{"compound": "amorphous InGaZnO4 quenched at 270 K/ps", "system": "hydroxyl's O at interstitial H (charge +1)", "method": "LAK with a full core hole on r2SCAN geometries", "remark": "such values missed their lab check; a learned potential made the glass; some sites include a lasting rearrangement of the glass", "mean change in the first moment of the O K-edge absorption spectrum of each atom on introducing the defect, over the 6 O atoms bonded to 1 In, 1 Ga and 1 Zn [eV]": 1.17, "shift in the centre of gravity of the O K-edge absorption with respect to the same atom in the absence of the defect, mean across the 6 sites with 1 In and 2 Zn bonded neighbours [eV]": 0.83}
{"compound": "amorphous In-Ga-Zn-O (In:Ga:Zn = 1:3:6)", "system": "O atom (of those within 4 Å) whose 1s level changes most at an O vacancy (charge +2)", "method": "r2SCAN with half a core hole", "remark": "such values missed their lab check; a learned potential made the glass; some sites aren't minima in HSE06; most sites include a lasting rearrangement of the glass", "O K-edge XAS center-of-mass shift vs. the same atom with no defect (avg. of 37 sites) [eV]": -0.11, "shift in the centre of gravity of the O K-edge absorption with respect to the same atom in the absence of the defect, minimum across 37 sites [eV]": -0.76, "O K-edge XAS center-of-mass shift relative to the same atom with no defect (top of the range over 37 sites) [eV]": 0.38, "standard deviation (1σ) of the O K-edge absorption centroid shift over 37 sites [eV]": 0.27, "shift in the centre of gravity of the O K-edge absorption with respect to the same atom in the absence of the defect, mean across the 4 sites with 2 Ga and 1 Zn bonded neighbours [eV]": -0.07, "shift in the centre of gravity of the O K-edge absorption with respect to the same atom in the absence of the defect, mean across the 3 sites with 2 Ga and 2 Zn bonded neighbours [eV]": -0.46}